YAu₈Al₄ [C2/m]
functional: PBEsol
DOS within ~0.4 eV of EF: 0.341 states/eV per atom

Ga₃Al₂NP₄, (010)-oriented film, ~8 Å thick, indexed on the ordered crystal's axes, outermost P replaced by As
functional: HSEsol
calculated direct gap Eg,dir: 2.229 eV

NaNiO6I [P312], (11-20) surface, 7.4 Å film
functional: PBEsol
net spin moment: 0.15 Bohr magnetons per atom

titanium orthosilicate (TiSiO₄) [F4̄3m], V_Si[0], supercell size: 24 atoms, reference: pure elements
functional: MACE-MPA-0 (machine-learned potential)
formation energy: 15.85 eV

Ti₆GaSi [P6̄m2], As_Si, 1-in-6 replacement
functional: optB88-vdW
DOS within ~0.4 eV of EF: 1.044 states/eV per atom

CaCu2O3 [Pmmn], Ga substituting for Cu, 1 in 16
functional: SevenNet-0 (machine-learned potential)
substitution energy E_sub: -2.25 eV

cubic strontium titanium oxide [Pm3̄m], V_O[0], supercell size: 40 atoms, reference: pure elements
functional: SevenNet-0+D3(BJ) (machine-learned potential)
formation energy: 5.19 eV

Zr₄PtGa [P4/mcc], (101) surface plane, 8.4-Å-thick slab
functional: LDA
DOS within ~0.2 eV of EF: 1.135 states/eV per atom

Hf₂ZrTiN₄ [R3̄m], (112̄0) surface plane, 7.9-Å-thick slab
functional: PBEsol+DMFT
maximum dynamically screened moment of a d shell in the paramagnetic state: 0.117 μ_B
largest equal-time local magnetic moment of any d shell: 1.448 μ_B
mass enhancement m*/m: 1.046

SnGeO3 [R-3], sheet, 2 layers
functional: r²SCAN
ionization energy: 5.32 eV

UAuCu₄ [F4̄3m], Cu_U[0], supercell size: 24 atoms, reference: pure elements
functional: LDA
remark: not the ground state
formation energy: 0.74 eV

NiAs-type palladium monotelluride, Si_Pd, 1-in-16 replacement
functional: PBEsol
substitution energy E_sub: 1.34 eV

Li₄SeO₅ [C2/c], (001) surface plane, 3.9-Å-thick slab
functional: LDA
conduction band minimum below the vacuum level: 2.69 eV

IrAl₆Si₂ [P31m], V_Al[0] (4-fold site), 27-atom host supercell
functional: r²SCAN
avg. 1NN radial relaxation around the defect (+ outward, − inward): 0.025 Å
maximum displacement of a host atom from its unrelaxed position: 0.549 Å

alpha-strontium metasilicate [C2/c]
functional: SevenNet-0+D3(BJ) (machine-learned potential)
formation enthalpy: -3.13 eV per atom
experimental value: formation enthalpy = -1601 kJ/mol (298 K)

TiMo₂NbC₄ [C2/m], (010) surface plane, 4.6-Å-thick slab
functional: r2SCAN+SOC
remark: doubtful: it includes the strain energy of another functional's geometry
surface energy γ: 3.11 J/m^2

YScCu, (110)-oriented film, approximately 12 Å thick, indexed in the unit cell of the ordered structure
functional: HSE06
DOS within ~0.2 eV of EF: 0.980 states/eV per atom

rock-salt hafnium(IV) carbide, Pd_Hf, 1-in-16 replacement
functional: r²SCAN
DOS within ~0.4 eV of EF: 0.139 states/eV per atom

Sc₄CSe₃ [Cmmm], Seᵢ[0], 32-atom host supercell
functional: r²SCAN
DOS within ~0.4 eV of EF: 0.336 states/eV per atom

ullmannite-type IrSbSe [P213], Ru substituting for Ir, 1 in 8
functional: HSE06
substitution energy E_sub: 1.33 eV

KCuTe [P6₃/mmc], (112̄0) surface plane, 6.6-Å-thick slab
functional: LDA
conduction band minimum below the vacuum level: 2.66 eV

ScBiSb₂Te₆ [R3m], Hf_Bi, 1-in-4 replacement
functional: EV93
calculated maximum gap around the Fermi energy: 0.473 eV
calculated E_LUMO − E_HOMO: 0.000 eV

Co₂CuPtNi₃ [P1̄]
functional: PBEsol
calculated band gap Eg: 0.00 eV

Ba₃Cu₄P₄ [P3̄m1], Zr_Ba (site 2 of 2), 1-in-9 replacement
functional: r²SCAN
substitution energy E_sub: 0.12 eV